First-principles data

| Compound | Space group | System | Theory | Remark | Result |
|---|---|---|---|---|---|
| α-cristobalite SiO2(101) with 4.9 single silanols per nm² | - | band of the Si-O stretch of OH bonded to Si (mixed with the bend of OH bonded to Si; motion of the slab's own bonds; the higher in wavenumber of 2 such; 3 modes per cell) at the reacting site after the step O-H* + HfCp2Me2 → O-Hf(C5H5)2Me* + CH4, 1.6 nm² cell | r2SCAN+rVV10 | such values missed their lab check in r2SCAN+rVV10; the product may have lower forms | harmonic vibrational frequency (intensity-weighted average) 977 cm-1 |
| adsorbate-free Al(111) surface | - | ordered monolayer of the phosphonic acid C11H23O3P (R-PO(OH)2 → RPO3H* + ½ H2, R = undec-10-enyl), areal density 3.63 nm⁻², 1-molecule supercell | optB88-vdW on rev-vdW-DF2 geometries | not checked against measurements; a thicker slab binds a little more weakly | energy change per molecule on reaction of the gas with the uncoated surface (negative if energy is released) -3.86 eV |
| TS of the ligand exchange TaHCl4(g) + SiH4(g) → TaH2Cl3(g) + SiH3Cl(g) | - | reaction path with 2S+1 = 1 | ωB97X-D3(BJ) | - | d(Ta–Cl) of the breaking bond 2.50 Å; Ta–Cl Mayer BO (bond being broken) 0.58; d(Si–H) of the breaking bond 1.73 Å; Si–H Mayer BO (bond being broken) 0.38; length of the forming Ta–H bond 1.82 Å; MBO(Ta···H) for the bond being formed 0.53 |
| a free-standing (101) film of 6 cation layers cut from rutile (P42/mnm) GeO2 | - | 2×1 cell, with 6 H2O taken up on each face per 46 Å² cell | r2SCAN+rVV10 | not checked against measurements; some molecules are loosely bound and turn easily; sensitive to the arrangement of H; the k-mesh can miss a band edge | ionization energy averaged over both surfaces 6.37 eV; electron affinity averaged over both surfaces 3.46 eV; theoretical E_gap (counting any surface states) 2.90 eV |
| AlN(10-10) (clean surface) | - | surface Al atom (bonded to 3 N, and to N of the adsorbate; 0.1 Å above the adsorbate-free surface's top heavy atom) beside reacted HfCp(NMe2)3 (split into C9H17HfN2 (on Al and N) and C2H6N (on Al)), areal coverage of 0.59 per square nanometer | r2SCAN ΔSCF on r2SCAN+rVV10 geometries | its lab check passed, but had no case like this; its calibration, in a metal, may not carry over; other products may be lower | Al 2p3/2 binding energy (referenced to the vacuum level of the adsorbate-free surface, calibrated to one measured line) 77.25 eV |
| diamond cubic Si | Fd-3m | Al on Si's site next to Sn on Si's site, net spin 1 μB at charge 0 and 0 μB at charge -1 | HISS | the pair isn't bound at some charges; such values missed their lab check | PL band width W(0 K) for electron capture by the 0 state 0.18 eV |
| Mn substituting for Al at the Σ5 (310)[001] symmetric tilt grain boundary in θ-CuAl2 | - | solute concentration per unit boundary area: 1.1 nm⁻² | r2SCAN + Landauer transport | this method missed its lab check on pure metals' clean boundaries; may include another fault beside the boundary; what a magnetic solute adds depends strongly on the functional; may not be converged | excess specific resistance relative to the clean boundary 0.070 fΩ m²; AR 0.573 fΩ m²; average electron reflection coefficient 34.7 %; G/A (Landauer) 0.6052 ×10¹⁵ S/m² |
| gallium nitride | - | nearest-neighbor Cd_Ga–Fe_Ga pair, charge -1, spin 5/2, about Cs symmetry, nucleus: Ga with 4 N at 1.90 to 1.96 Å, 3.2 Å from the atom with the most spin, mean of 2 alike | PBEsol on HSE06 geometries | - | ⁶⁹Ga nuclear quadrupole coupling eQV_zz/h -9.51 MHz; net spin within the atom's Voronoi cell 0.020 electrons |
| 2H-molybdenum disulphide | - | nearest-neighbor C_S–Re_Mo pair, 2H polytype, at the measured lattice, charge +1, Cs symmetry, local vibrational mode: the 2nd highest of 3, mainly a stretch of Re-C | r²SCAN | - | fraction of the mode's kinetic energy localized on the defect's C atom 0.94; squared amplitude of the normalized mass-weighted eigenvector on a Re atom 2.00 Å from the defect C 0.02; angle between the c axis and the displacement of the defect C atom 70 ° |
| rs-ZnO with 4.17 cation% Na and 4.17 cation% B | - | zero pressure, one Zn44Na2B2O48 SQS | r2SCAN+rVV10 | not checked against measurements | unit-cell edge length a 4.269 Å |
| 4H-silicon carbide | P6_3mc | Er_Si, 4H structure, k site of the Si sublattice, defect charge +1, 2 unpaired spins, 1E20 defects/cm3, scattering by free electrons and holes omitted | PBEsol (partly with r2SCAN force constants) + T-matrix and Boltzmann transport | the same calculation in r2SCAN missed its lab check on dopants that give free carriers; the defect's scattering is probably a little low; leaves out scattering by the defect's spin or reorientation; rough, as its electronic state depends on the k-points; sensitive to a small gap between the defect's levels | average rate of phonon scattering by defects at 2 THz 29 ns⁻¹; average rate of phonon scattering by defects at 3 THz 350 ns⁻¹; average rate of phonon scattering by defects at 4 THz 53 ns⁻¹; average rate of phonon scattering by defects at 6 THz 52 ns⁻¹; average rate of phonon scattering by defects at 8 THz 100 ns⁻¹; average rate of phonon scattering by defects at 12 THz 120 ns⁻¹ |
| antipolar orthorhombic Pbca Hf0.5Zr0.5O2 with an aluminum cation fraction of 12.5% and a compensating oxygen-vacancy concentration of 3.12% of O sites | - | in-plane lattice fixed to the polar phase's (111) plane at +2% biaxial strain, most stable orientation of this phase, one Hf14Zr14Al4O62 special quasirandom structure | r2SCAN+rVV10 | - | effective CN of Al 5.0; mean bond distance of Al to its bonded neighbours 1.907 Å; effective CN of Hf 6.4; mean bond distance of Hf to its bonded neighbours 2.125 Å; effective CN of Zr 6.7; mean bond distance of Zr to its bonded neighbours 2.151 Å |